Simulation summary

the Sc₂CoSi₂(100) surface (P4/mbm) (9.1 Å film) was studied in DFT-PBEsol, where its DOS within ~0.2 eV of EF equals 0.778 states/eV per atom.

NiAu4Zn3 (P4/mmm) was studied in DFT-PBEsol, where its DOS within ~0.2 eV of EF equals 0.376 states/eV per atom, its elastic stiffness c11 equals 148.9 GPa, its elastic stiffness c12 equals 160.8 GPa, its elastic stiffness c13 equals 151.9 GPa, its elastic stiffness c33 equals 161.9 GPa and its elastic stiffness c44 equals 62.23 GPa.